First-principles data

| Crystal | System | Theory | Remark | Quadrupole coupling C_Q of ⁷¹Ga [MHz] |
|---|---|---|---|---|
| amorphous InGaZnO4 | Ga atom (bonded to 4 O; 2.37 Å from the defect) at interstitial H (charge -1; as a hydroxyl; nearest metals Ga at 2.4 Å, Ga at 2.5 Å, Ga at 2.7 Å, In at 2.8 Å and Ga at 2.9 Å) | LAK on r²SCAN geometries | such values missed their lab check; a learned potential made the glass; it may ionize in a larger cell; metals trap two of the electrons, and in HSE06 such forms are almost never as stable as charge +1 | 16.3 |